DFT results

crystal; case; theory; remark; result
a-InZnO (In:Zn = 1:3); "O atom (bonded to 4 In; 3.05 Å from the defect) at an O vacancy (charge 0; the missing O was bonded to 2 In and 2 Zn; nearest metals Zn at 1.8 Å, In at 2.2 Å, In at 2.2 Å, Zn at 2.4 Å and Zn at 3.1 Å)"; r²SCAN; "such values missed their lab check; a learned potential made the glass; it may ionize in a larger cell"; "quadrupole coupling C_Q of ¹⁷O 2.14 MHz; field-gradient asymmetry η 0.37"
a-InGaO (In:Ga = 1:2); "O atom (bonded to 1 In and 2 Ga; 3.56 Å from the defect) at an O vacancy holding one H (charge +1; as H on metal; the missing O was bonded to 3 Ga; nearest metals Ga at 1.9 Å, Ga at 1.9 Å, Ga at 2.6 Å, In at 3.2 Å and Ga at 3.3 Å)"; HSE06 on r2SCAN geometries; "such values missed their lab check; a learned potential made the glass"; quadrupole coupling C_Q of ¹⁷O 6.68 MHz
InGaZnO4 (amorphous, low density, 5.53 g/cm³); "O atom (bonded to 2 In and 1 Ga; 3.61 Å from the defect) at interstitial H (charge +1; as a hydroxyl; nearest metals In at 2.5 Å, In at 2.6 Å, Ga at 2.9 Å, In at 3.2 Å and In at 3.5 Å)"; HSE06 on r2SCAN geometries; "such values missed their lab check; a learned potential made the glass"; quadrupole coupling C_Q of ¹⁷O 4.87 MHz
a-InGaZnO (In:Ga:Zn = 2:1:3); "O atom (bonded to 2 In and 2 Zn; 3.13 Å from the defect) at an O vacancy (charge +2; the missing O was bonded to 2 In and 2 Zn; nearest metals Zn at 1.8 Å, In at 2.6 Å, Zn at 2.6 Å, In at 2.7 Å and In at 3.4 Å)"; LAK on r2SCAN geometries; "such values missed their lab check; a learned potential made the glass; includes a lasting rearrangement of the glass"; quadrupole coupling C_Q of ¹⁷O -1.47 MHz
amorphous In-Ga-Zn oxide (In:Ga:Zn = 2:3:1); "O atom (bonded to 1 In and 2 Ga; 3.07 Å from the defect) at an O vacancy with one H 3.9 Å away (charge -1; as H on metal; the missing O was bonded to 1 In, 2 Ga and 1 Zn; the metals nearest to the vacant site are Zn at 1.5 Å, Ga at 1.8 Å, Ga at 2.1 Å, Zn at 2.6 Å and In at 3.6 Å)"; r²SCAN; "such values missed their lab check; a learned potential made the glass; metals trap two of the electrons, and in HSE06 such forms are almost never as stable as charge +1"; "quadrupole coupling C_Q of ¹⁷O 5.33 MHz; field-gradient asymmetry η 0.82"
a-InGaZnO (In:Ga:Zn = 1:4:1); "O atom (bonded to 1 In, 1 Ga and 1 Zn; 2.72 Å from the defect) at an O vacancy holding one H (charge +1; as H on metal; the missing O was bonded to 1 In and 2 Ga; nearest metals Ga at 2.0 Å, In at 2.1 Å, Ga at 2.2 Å, Ga at 3.1 Å and In at 3.6 Å)"; HSE06 on r2SCAN geometries; "such values missed their lab check; a learned potential made the glass"; quadrupole coupling C_Q of ¹⁷O 6.00 MHz
a-InGaZnO (In:Ga:Zn = 5:1:3); "O atom (neighbours Zn at 1.96 Å (which has 3 O), Zn at 2.05 Å (5 O), In at 2.13 Å (6 O), In at 2.28 Å (5 O); 2.53 Å from the defect) at an O vacancy with one H 3.0 Å away (charge -1; as H on metal; the missing O was bonded to 1 Ga and 2 Zn; the metals nearest to the vacant site are Ga at 1.6 Å, Zn at 1.7 Å, Zn at 2.0 Å, Zn at 3.0 Å and Zn at 3.2 Å)"; HSE06 on r2SCAN geometries; "such values missed their lab check; a learned potential made the glass; it may ionize in a larger cell; metals trap two of the electrons, and in HSE06 such forms are almost never as stable as charge +1"; "quadrupole coupling C_Q of ¹⁷O 1.99 MHz; field-gradient asymmetry η 0.46"
a-InZnO (In:Zn = 1:2); "O atom (bonded to 2 In and 2 Zn; 3.17 Å from the defect) at an O vacancy with one H 2.6 Å away (charge -1; as H on metal; the missing O was bonded to 2 In and 1 Zn; the metals nearest to the vacant site are Zn at 1.7 Å, In at 1.7 Å, In at 1.9 Å, In at 3.2 Å and Zn at 3.7 Å)"; LAK on r2SCAN geometries; "such values missed their lab check; a learned potential made the glass; metals trap two of the electrons, and in HSE06 such forms are almost never as stable as charge +1; the sign means little, as η is near 1"; quadrupole coupling C_Q of ¹⁷O 0.99 MHz
a-InGaZnO (In:Ga:Zn = 3:1:1); "O atom (bonded to 2 In and 2 Zn; 3.27 Å from the defect) at an O vacancy with one H 3.6 Å away (charge -1; as H on metal; the missing O was bonded to 2 In and 1 Zn; the metals nearest to the vacant site are In at 1.6 Å, In at 2.1 Å, In at 2.2 Å, Zn at 2.6 Å and Zn at 3.1 Å)"; LAK on r2SCAN geometries; "such values missed their lab check; a learned potential made the glass; it may ionize in a larger cell; metals trap two of the electrons, and in HSE06 such forms are almost never as stable as charge +1"; quadrupole coupling C_Q of ¹⁷O -2.42 MHz
a-GaZnO (Ga:Zn = 2:1); "O atom (bonded to 2 Ga and 1 Zn; 3.44 Å from the defect) at interstitial H (charge -1; as H on metal; nearest metals Ga at 1.6 Å, Ga at 2.7 Å, Zn at 2.8 Å, Zn at 3.0 Å and Ga at 3.0 Å)"; HSE06 on r2SCAN geometries; "such values missed their lab check; a learned potential made the glass; usually not the lowest form at this charge; includes a lasting rearrangement of the glass"; quadrupole coupling C_Q of ¹⁷O 5.79 MHz
a-InGaZnO (In:Ga:Zn = 10:1:1); "O atom (neighbours Zn at 1.96 Å (which has 4 O), In at 2.15 Å (5 O), In at 2.27 Å (6 O), In at 2.33 Å (6 O); 2.14 Å from the defect) at an O vacancy (charge +2; the missing O was bonded to 2 In and 2 Zn; nearest metals Zn at 2.2 Å, In at 2.3 Å, In at 2.5 Å, Zn at 2.5 Å and In at 3.4 Å)"; HSE06 on r2SCAN geometries; "such values missed their lab check; a learned potential made the glass; the sign means little, as η is near 1"; "quadrupole coupling C_Q of ¹⁷O -2.50 MHz; field-gradient asymmetry η 0.83"
a-GaZnO (Ga:Zn = 1:1); "O atom (bonded to 2 Ga and 1 Zn; 3.39 Å from the defect) at an O vacancy (charge +2; the missing O was bonded to 2 Ga and 1 Zn; nearest metals Ga at 2.7 Å, Ga at 3.2 Å, Ga at 3.3 Å, Zn at 3.4 Å and Ga at 3.5 Å)"; LAK on r2SCAN geometries; "such values missed their lab check; a learned potential made the glass; includes a lasting rearrangement of the glass"; quadrupole coupling C_Q of ¹⁷O 4.59 MHz
a-InZnO (In:Zn = 5:1); "O atom (bonded to 4 In; 2.69 Å from the defect) at an O vacancy holding one H (charge +1; as H on metal; the missing O was bonded to 4 In; nearest metals In at 2.1 Å, In at 2.2 Å, In at 2.2 Å, In at 2.4 Å and In at 3.8 Å)"; r²SCAN; "such values missed their lab check; a learned potential made the glass; includes a lasting rearrangement of the glass"; "quadrupole coupling C_Q of ¹⁷O -2.35 MHz; field-gradient asymmetry η 0.55"
amorphous Ga-Zn oxide (Ga:Zn = 1:5); "O atom (bonded to 4 Zn; 2.58 Å from the defect) at interstitial H (charge -1; as H on metal; nearest metals Zn at 1.8 Å, Zn at 1.8 Å, Zn at 2.6 Å, Zn at 2.8 Å and Zn at 2.8 Å)"; r²SCAN; "such values missed their lab check; a learned potential made the glass; usually not the lowest form at this charge"; "quadrupole coupling C_Q of ¹⁷O -2.14 MHz; field-gradient asymmetry η 0.43"
a-InGaZnO (In:Ga:Zn = 1:3:6); O atom (bonded to 1 Ga and 2 Zn at 1.81 to 1.94 Å), non-defective cell, melt-quench realization 6; HSE06 on r2SCAN geometries; "such values missed their lab check; a learned potential made the glass"; quadrupole coupling C_Q of ¹⁷O 4.22 MHz
a-InGaZnO (In:Ga:Zn = 1:1:2); "O atom (bonded to 1 In, 1 Ga and 1 Zn; 2.75 Å from the defect) at an O vacancy holding one H (charge +1; as H on metal; the missing O was bonded to 2 Ga and 1 Zn; nearest metals Ga at 1.8 Å, Zn at 2.2 Å, Ga at 2.9 Å, Zn at 3.1 Å and Zn at 3.2 Å)"; LAK on r2SCAN geometries; "such values missed their lab check; a learned potential made the glass; includes a lasting rearrangement of the glass"; quadrupole coupling C_Q of ¹⁷O 5.50 MHz
a-InGaO (In:Ga = 1:1); O atom (bonded to 2 In and 1 Ga at 1.91 to 2.13 Å), non-defective cell, melt-quench realization 5; r²SCAN; "such values missed their lab check; a learned potential made the glass"; "quadrupole coupling C_Q of ¹⁷O 5.97 MHz; field-gradient asymmetry η 0.16"
amorphous Ga-Zn oxide (Ga:Zn = 5:1); O atom (bonded to 2 Ga and 1 Zn at 1.83 to 1.95 Å) (the higher in coupling of 2 such), defect-free, quenched sample 8; HSE06 on r2SCAN geometries; "such values missed their lab check; a learned potential made the glass"; quadrupole coupling C_Q of ¹⁷O 5.52 MHz
a-InZnO (In:Zn = 2:1); "O atom (bonded to 2 In and 2 Zn; 2.52 Å from the defect) at interstitial H (charge -1; as H on metal; nearest metals In at 1.8 Å, In at 2.1 Å, In at 2.4 Å, Zn at 3.0 Å and Zn at 3.1 Å)"; r²SCAN; "such values missed their lab check; a learned potential made the glass; usually not the lowest form at this charge"; "quadrupole coupling C_Q of ¹⁷O 3.60 MHz; field-gradient asymmetry η 0.30"
a-InGaO (In:Ga = 1:5); "O atom (bonded to 3 Ga; 3.07 Å from the defect) at interstitial H (charge -1; as a hydroxyl; nearest metals Ga at 2.3 Å, Ga at 2.7 Å, Ga at 2.7 Å, Ga at 2.7 Å and In at 2.8 Å)"; LAK on r2SCAN geometries; "such values missed their lab check; a learned potential made the glass; metals trap two of the electrons, and in HSE06 such forms are almost never as stable as charge +1; includes a lasting rearrangement of the glass"; quadrupole coupling C_Q of ¹⁷O 5.12 MHz
a-In2O3; "O atom (neighbours In at 2.08 Å (which has 5 O), In at 2.13 Å (5 O), In at 2.15 Å (6 O), In at 2.46 Å (6 O); 3.92 Å from the defect) at interstitial H (charge -1; as H on metal; nearest metals In at 2.1 Å, In at 2.2 Å, In at 2.4 Å, In at 2.5 Å and In at 3.2 Å)"; r²SCAN; "such values missed their lab check; a learned potential made the glass; usually not the lowest form at this charge; includes a lasting rearrangement of the glass"; "quadrupole coupling C_Q of ¹⁷O 3.14 MHz; field-gradient asymmetry η 0.53"
a-InGaO (In:Ga = 3:1); "O atom (bonded to 3 In; to 4 In without the defect; 2.37 Å from the defect) (the higher in coupling of 2 such) at interstitial H (charge -1; as a hydroxyl; nearest metals In at 2.4 Å, In at 2.6 Å, In at 2.8 Å, In at 2.8 Å and In at 3.5 Å)"; HSE06 on r2SCAN geometries; "such values missed their lab check; a learned potential made the glass; it may ionize in a larger cell; metals trap two of the electrons, and in HSE06 such forms are almost never as stable as charge +1; includes a lasting rearrangement of the glass"; quadrupole coupling C_Q of ¹⁷O 5.86 MHz
a-InGaO (In:Ga = 2:1); "O atom (bonded to 3 In and 1 Ga; 2.95 Å from the defect) at interstitial H (charge +1; as a hydroxyl; nearest metals In at 2.3 Å, In at 2.5 Å, In at 2.8 Å, In at 2.8 Å and In at 2.8 Å)"; HSE06 on r2SCAN geometries; "such values missed their lab check; a learned potential made the glass"; quadrupole coupling C_Q of ¹⁷O 3.48 MHz
a-InGaZnO (In:Ga:Zn = 3:2:1); "O atom (bonded to 1 In and 2 Ga; 3.22 Å from the defect) at an O vacancy holding one H (charge +1; as H on metal; the missing O was bonded to 4 In; nearest metals In at 2.0 Å, In at 2.2 Å, In at 2.2 Å, In at 2.3 Å and Ga at 3.3 Å)"; r²SCAN; "such values missed their lab check; a learned potential made the glass"; "quadrupole coupling C_Q of ¹⁷O 4.09 MHz; field-gradient asymmetry η 0.62"
a-InGaZnO (In:Ga:Zn = 1:2:1); "O atom (bonded to 1 In, 2 Ga and 1 Zn; 3.78 Å from the defect) at an O vacancy (charge 0; the missing O was bonded to 1 In, 1 Ga and 1 Zn; nearest metals Ga at 1.7 Å, In at 1.8 Å, Zn at 1.9 Å, Ga at 3.7 Å and In at 4.0 Å)"; HSE06 on r2SCAN geometries; "such values missed their lab check; a learned potential made the glass"; quadrupole coupling C_Q of ¹⁷O 4.06 MHz
a-InGaZnO (In:Ga:Zn = 4:1:1); "O atom (of a hydroxyl; neighbours Ga at 1.92 Å (which has 5 O), In at 2.08 Å (5 O); H at 0.980 Å; 0.98 Å from the defect) at interstitial H (charge +1; as a hydroxyl; nearest metals Zn at 2.3 Å, Ga at 2.5 Å, In at 2.6 Å, In at 3.4 Å and In at 3.4 Å)"; HSE06 on r2SCAN geometries; "such values missed their lab check; a learned potential made the glass; includes a lasting rearrangement of the glass; the sign means little, as η is near 1"; "quadrupole coupling C_Q of ¹⁷O -6.00 MHz; field-gradient asymmetry η 0.90"
a-InGaZnO (In:Ga:Zn = 3:1:2); "O atom (bonded to 1 In, 1 Ga and 2 Zn; 3.45 Å from the defect) at an O vacancy with one H 2.3 Å away (charge -1; as H on metal; the missing O was bonded to 3 In and 1 Ga; the metals nearest to the vacant site are Ga at 1.8 Å, In at 2.1 Å, In at 2.3 Å, In at 2.7 Å and Zn at 3.0 Å)"; r²SCAN; "such values missed their lab check; a learned potential made the glass; the structure isn't a minimum in HSE06; it may ionize in a larger cell; metals trap two of the electrons, and in HSE06 such forms are almost never as stable as charge +1"; "quadrupole coupling C_Q of ¹⁷O -2.41 MHz; field-gradient asymmetry η 0.42"
a-GaZnO (Ga:Zn = 1:2); "O atom (neighbours Ga at 1.82 Å (which has 4 O), Zn at 1.93 Å (4 O), Zn at 1.95 Å (4 O); 3.23 Å from the defect) at an O vacancy holding one H (charge -1; as H on metal; the missing O was bonded to 1 Ga and 2 Zn; nearest metals Zn at 1.4 Å, Ga at 1.6 Å, Zn at 2.3 Å, Zn at 3.2 Å and Zn at 3.3 Å)"; LAK on r2SCAN geometries; "such values missed their lab check; a learned potential made the glass; metals trap two of the electrons, and in HSE06 such forms are almost never as stable as charge +1"; "quadrupole coupling C_Q of ¹⁷O 5.21 MHz; field-gradient asymmetry η 0.84"